Computed values

[r²SCAN] oxygen vacancy with incorporated hydrogen near the interface between amorphous SiO₂ and the amorphous InGaZnO₄ beneath it, 1.3 Å deep in a-InGaZnO₄, measured from interface 1 (remark: one site in one model; one charge is only metastable; the glass itself may hold the carrier; the passivant doesn't stay bonded at the defect; includes a wider rearrangement of the stack; the same calculation in HSE06 missed its lab check): thermodynamic transition level ε(+3/+1) relative to the valence band maximum of amorphous InGaZnO₄ = 1.76 eV